First-principles data

DFT (PBE) gives monoclinic Na2LiRh3O6 (space group #12) a volume of 10.7 Å³/atom.
DFT (PBEsol) predicts that the (010) surface of LaTaO4 (space group Cmc21) (14.7 Å film) has a calculated band gap of 3.26 eV.
DFT (PBEsol) predicts that the (010) monoclinic Ge4Si3C surface (space group #8) (7.5 Å film) has a mean distance to the nearest neighbour of 2.157 Å, a distance between the film's outermost nuclei of 6.603 Å and a shortest distance between two atoms of 1.800 Å.
DFT (PBEsol) predicts that MgZnO2 (space group R3m) has a lattice constant a of 3.232 Å and a lattice constant c of 15.69 Å.
PET-MAD-S 1.6+D3(BJ) (machine-learned potential) gives monoclinic ordered Ta0.75Nb0.25P (space group #5) a shear modulus (Hill average) of 103.1 GPa, a Young's modulus (Hill average) of 258.3 GPa, a highest zone-centre vibration of the computed cell of 396.3 cm⁻¹ and an energy of mixing from NbP and TaP in the I41md structure of -0.774 meV/atom.
HSE06 hybrid DFT gives the (010) orthorhombic SnSi5 surface (space group #44) (11.9 Å film, hydrogen-capped) an electron affinity of 3.41 eV.
PBE+D3(BJ) predicts that rhombohedral BiSbSeTe2 (space group #160) has a lowest optical phonon at the zone centre (negative if imaginary) of 47.76 cm⁻¹.
HSE06@PBE predicts that the (110) tetragonal BeZnSe2 surface (space group #122) (7.8 Å film) has an ionization energy of 6.52 eV.